Calculated properties

At the r2SCAN level, Cs<sub>2</sub>LaReN<sub>4</sub> in P2<sub>1</sub>, #4 shows an energy of formation of -0.8 eV per atom.

According to r2SCAN+rVV10, Cs6Ta5ReOCl4F30 in P1 has an energy of formation of -3.2 eV per atom.

According to r2SCAN, CaLuCuZn<sub>3</sub>As<sub>4</sub> in P3m1, #156 has an energy of formation of -0.8 eV per atom.

According to r2SCAN, BiTa3S6 in P63/mcm has an energy of formation of -1.0 eV per atom.

At the r2SCAN level, LaHfN2 in Fd-3m shows an energy of formation of -1.7 eV per atom.

At the r2SCAN+rVV10 level, AlOF in R3m, #160 shows an energy of formation of -3.4 eV per atom.

At the r2SCAN level, Sr3TiSb in P4/nmm shows an energy of formation of -0.4 eV per atom.

According to r2SCAN, Li<sub>2</sub>YZr<sub>2</sub>N<sub>4</sub> in R-3m, #166 has an energy of formation of -1.6 eV per atom.